At the r²SCAN level, a monoclinic HfY$_{2}$O$_{5}$(1 1 $\bar{2}$) slab (C2/c) shows a valence band maximum below the vacuum level of 5.98 eV.
At the r²SCAN+rVV10 level, a rhombohedral Bi$_{3}$SbS$_{6}$(0001) slab (R$\bar{3}$m) shows a valence band maximum below the vacuum level of 6.07 eV.
According to r²SCAN, a CaFe2O4-type Gd$_{2}$BaO$_{4}$(0 0 1) slab has a valence band maximum below the vacuum level of 4.62 eV.
According to r²SCAN+rVV10, a monoclinic Sn$_{3}$S$_{4}$(0 0 1) slab (C2/m) has a valence band maximum below the vacuum level of 5.37 eV.
According to r²SCAN+rVV10, an orthorhombic Nb$_{2}$BaO$_{6}$(1 0 0) slab (Pbam) has a valence band maximum below the vacuum level of 6.19 eV.
According to r²SCAN, the (10-14) surface of CoAl(BO3)2 (R-3) (no spin) has a valence band maximum below the vacuum level of 7.12 eV.
At the r²SCAN level, a monoclinic Pt$_{3}$Zn$_{2}$O$_{8}$(1 0 0) slab (C2/m) shows a valence band maximum below the vacuum level of 6.24 eV.
According to r²SCAN, a monoclinic Sr$_{5}$Ge$_{2}$N$_{6}$(1 1 $\bar{1}$) slab (C2/m) has a valence band maximum below the vacuum level of 2.69 eV.
According to r²SCAN+rVV10, the (11-20) surface plane of AlGaSi2As2 (P6_3mc, no. 186) has a valence band maximum below the vacuum level of 5.26 eV.
At the r²SCAN+rVV10 level, a monoclinic Ga$_{3}$N$_{2}$O$_{2}$F$_{11}$(1 0 0) slab (C2/c) shows a valence band maximum below the vacuum level of 7.94 eV.
According to r²SCAN+rVV10, the (001) surface of Cd5Si2As6 (P212121) has a valence band maximum below the vacuum level of 4.61 eV.
According to r²SCAN, the (111) facet of BaNiO3 (barium nickel oxide) (No. 201) (NM calculation) has a valence band maximum below the vacuum level of 2.93 eV.
At the r²SCAN level, the (0001) surface of BaSnIr2O6 (R-3) shows a valence band maximum below the vacuum level of 1.20 eV.
At the r²SCAN+rVV10 level, a monoclinic Ti$_{2}$TeO$_{6}$(1 0 $\bar{1}$) slab (C2) shows a valence band maximum below the vacuum level of 6.45 eV.
At the r²SCAN level, a tetragonal SiB$_{4}$Se$_{4}$(1 1 0) slab (I$\bar{4}$) shows a valence band maximum below the vacuum level of 5.35 eV.
At the r²SCAN level, the (101) surface of LaBiS (P4/nmm) shows a valence band maximum below the vacuum level of 4.59 eV.